First-principles data

the reaction Mo(PF3)6* → Mo(PF3)5* + PF3* on Mo(110) precovered with 4.6 H per nm², 1.75 nm² cell; rev-vdW-DF2 (remark: this method missed its lab check on clean surfaces' barriers; a ligand is bound by another atom than usual; only an estimate, as no saddle converged); forward barrier Ea,fwd, referenced to the adsorbed reactant: 0.25 eV
the reaction Al(N(CH3)2)I* → AlI* + N(CH3)2* on Al/Cu-terminated η2-CuAl(001) (axes b < c < a); r2SCAN+rVV10//rev-vdW-DF2 (remark: the same calculation in rev-vdW-DF2 missed its lab check; a lower path, on which other bonds change too, may exist); forward barrier Ea,fwd, referenced to the adsorbed reactant: 1.54 eV
elementary step AlFI* + * → AlF* + I* on Ni2Al3(10-11) with Al termination; optB88-vdW//rev-vdW-DF2 (remark: the same calculation in rev-vdW-DF2 missed its lab check); forward barrier Ea,fwd, referenced to the adsorbed reactant: 0.29 eV
reaction HF* → F* + H* on Ru/Si-terminated CsCl-type RuSi(110) precovered with 10.3 F per nm², in-plane cell area 0.97 nm²; r2SCAN+rVV10//rev-vdW-DF2 (remark: the same calculation in rev-vdW-DF2 missed its lab check on clean surfaces' barriers; the surface itself rearranges; the layer rearranges into a lower form than its reference; the layer has a lower arrangement that the search missed; the barrier may be too high, as the path starts above the reactants' lowest state; counts from the reactant's rearranged layer; the top may be too high, as its layer is in a higher form than the reactant's; the search may have missed a lower arrangement of the layer; may include a further rebuilding of the surface; the layer is metastable; a lower path, on which other bonds change too, may exist); forward barrier Ea,fwd, referenced to the adsorbed reactant: 2.26 eV